{"compound": "tetragonal BaSr3S4", "space_group": "P4/mmm, No. 123", "method": "r2SCAN+rVV10", "shear modulus of elasticity [GPa]": 32.7, "Young's modulus of elasticity [GPa]": 81.0, "lateral contraction ratio ν": 0.24, "D_calc [g/cm3]": 3.82, "bulk modulus [GPa]": 51.8, "universal anisotropy index A^U": 0.69}
{"compound": "monoclinic Ba4BiIr3O12", "space_group": "C2/m, No. 12", "method": "r²SCAN", "largest spin magnetic moment in an atom-centered sphere [μB]": 0.48}
{"compound": "tetragonal BaZnCm2O5", "space_group": "I4/mcm, No. 140", "method": "r²SCAN", "E_hull [meV/atom]": 0.0, "energy of cohesion [eV/atom]": 5.78, "D_calc [g/cm3]": 9.92, "total magnetization [μB per formula unit]": 0.00, "formation energy with SOC [eV/atom]": -2.953}
{"compound": "orthorhombic GeTe2", "space_group": "Ibam, No. 72", "method": "r2SCAN+rVV10", "V_zz at the Ge nucleus [×10²¹ V/m²]": 0.88, "Ge-site field-gradient asymmetry parameter": 0.55, "magnitude of e²qQ/h at the Ge site [MHz]": 4.18, "max. NQR freq. (Ge) [MHz]": 0.680, "V_zz at the Te nucleus [×10²¹ V/m²]": -62.7, "Te-site field-gradient asymmetry parameter": 0.34}
{"compound": "tetragonal MgCdS2", "space_group": "I41/amd, No. 141", "method": "r²SCAN", "heat of formation [eV/atom]": -1.18}
{"compound": "orthorhombic La3Zn", "space_group": "Immm, No. 71", "method": "r²SCAN", "unscreened plasma energy of the conduction electrons [eV]": 3.65, "lowest of the three principal unscreened plasma energies [eV]": 3.59, "lowest bulk plasmon energy [eV]": 10.93, "localised surface plasmon Q factor (−ε_1/ε_2) for 633 nm light": 0.51, "total solar absorptance of an opaque surface [%]": 33, "daylight transmittance of a 10 nm film [%]": 20}
{"compound": "monoclinic K3ErBi2Te6", "space_group": "C2/m, No. 12", "method": "r2SCAN+rVV10 shifted to the HSE06 gap", "remark": "4f levels left out", "theoretical onset energy in excess of the band gap E_g [eV]": 0.21, "optical absorption edge at 10 μm⁻¹ (direct transitions only) [eV]": 2.53, "direct contribution to the absorption coefficient at 589 nm [per μm]": 0.00, "maximum theoretical PV efficiency for a 0.5-micrometer-thick absorber (direct absorption only) [%]": 12.0}
{"compound": "tetragonal MgPt7In2P2", "space_group": "I4/mmm, No. 139", "method": "r²SCAN", "imaginary dielectric function ε_2 (interband only) at 0.5 eV": 131, "imaginary dielectric function ε_2 (interband only) at 0.75 eV": 62, "imaginary dielectric function ε_2 (interband only) at 1 eV": 42, "imaginary dielectric function ε_2 (interband only) at 1.25 eV": 28, "imaginary dielectric function ε_2 (interband only) at 1.5 eV": 28, "imaginary dielectric function ε_2 (interband only) at 2 eV": 26}
{"compound": "monoclinic Sc4Pd2Pt3", "space_group": "C2/m, No. 12", "method": "r²SCAN", "spectral width of the indefinite-permittivity range [eV]": 0.00, "mean imaginary part of the interband dielectric function from 800 to 2500 nm": 40}
{"compound": "rhombohedral Sr2CaAl9", "space_group": "R-3m, No. 166", "method": "r²SCAN", "reflectivity at 450 nm [%]": 65, "reflectivity at 550 nm [%]": 65, "reflectivity at 633 nm [%]": 66, "reflectivity at 650 nm [%]": 66}
{"compound": "monoclinic CoS2", "space_group": "C2/m, No. 12", "method": "r²SCAN", "heat of formation [eV/atom]": -0.41, "measured": "CoS2 (cubic, Pa-3): formation enthalpy = -153.1 kJ/mol (298 K)"}
{"compound": "rhombohedral LaIBrF", "space_group": "R3m, No. 160", "method": "r2SCAN + SOC", "spin splitting ΔE_VB [meV]": 0.00, "conduction-electron spin splitting [meV]": 11, "conduction band spin splitting parameter α_c [eV Å]": 0.13}